formula & symmetry & method & volume [Å³ per atom] \\
\hline
Li$_4$OI$_2$ & #139 & AM05 & 18.6 \\